Computed values

1. Ti2PdNi2 (P4/mbm), (100) surface, 13.5 Å film: r2SCAN+rVV10 workfunction 4.1 eV
2. VPt4Pd2 (C2/m), (110) surface, 3.5 Å film: DFT-HSE06 workfunction 4.8 eV
3. tetragonal Ti4CoGe3(101) slab (I4/mcm), 8.8 Å thick layer: HISS workfunction 4.0 eV
4. tetragonal W3RuIr2(101) slab (P4/mmm), 8.0 Å thick layer: vdW-DF-C09 workfunction 4.3 eV
5. cubic HfIrCuAl(110) slab (F-43m), 8.8 Å thick layer: vdW-DF-cx workfunction 3.9 eV
6. trigonal PdAuSb2(10-10) slab (P-3m1), 11.1 Å thick layer: r2SCAN+SOC workfunction 4.6 eV
7. cubic SrTl(110) slab (Pm-3m), 8.5 Å thick layer: DFT-PBEsol workfunction 3.3 eV
8. orthorhombic Cu2Al(001) slab (Cmcm), 4.2 Å thick layer: DFT-PBEsol workfunction 4.8 eV
9. rhombohedral Y2Hf2Ir3(10-11) slab (R-3m), 3.9 Å thick layer: DFT-r2SCAN workfunction 2.8 eV
10. Mg7In2Ga2 (C2/m), (100) surface, 10.3 Å film: WC workfunction 3.4 eV
11. Ti8In (I4/mmm), (001) surface, 7.8 Å film: r2SCAN+rVV10 workfunction 4.0 eV
12. HfIrCoAl (F-43m), (110) surface, 6.5 Å film: DFT-HSE06 (remark: doubtful) workfunction 4.2 eV
13. trigonal AuCu3Sn2Bi2(11-20) slab (P3m1), 8.6 Å thick layer: DFT-PBEsol workfunction 4.5 eV
14. Sc4HfAl2 (R-3m), (10-11) surface, 4.1 Å film: SOGGA workfunction 3.4 eV
15. HfSi2 (hafnium disilicide), (0001)-oriented film, thickness of about 11 Å, with substitution of the outermost Hf by V: HSEsol (remark: doubtful) workfunction 4.0 eV
16. tetragonal Pt2Ni(001) slab (I41/amd), 17.1 Å thick layer: DFT-r2SCAN workfunction 5.4 eV
17. orthorhombic Ti2WCo3Ge3(010) slab (Amm2), 10.5 Å thick layer: HSEsol (remark: doubtful: the cells may be in different spin or electronic states, so their differences needn't come from the stated change) workfunction 3.9 eV
18. tetragonal Ti2WRu(110) slab (P4/mmm), 8.7 Å thick layer: DFT-PBEsol workfunction 4.6 eV
19. Co2Ni7, (11-20) film, about 8 Å thick ({211} on the underlying cubic axes): DFT-PBEsol workfunction 4.9 eV
20. monoclinic ordered In0.5Al0.5P0.5Sb0.5(001) slab (P21/m), 9.7 Å thick layer: DFT-HSE06 workfunction 4.4 eV
21. Sn3Se4 (R-3m), sheet, 2 layers: r2SCAN+rVV10 workfunction 5.2 eV
22. monoclinic IrSnTe4(010) slab (C2/m), 8.2 Å thick layer: DFT-r2SCAN workfunction 4.8 eV
23. rhombohedral SrAgIn2(11-20) slab (R-3m), 4.7 Å thick layer: DFT-HSE06 workfunction 3.6 eV
24. tetragonal La3Ag2Zn(110) slab (P4/mmm), 10.6 Å thick layer: DFT-r2SCAN workfunction 2.9 eV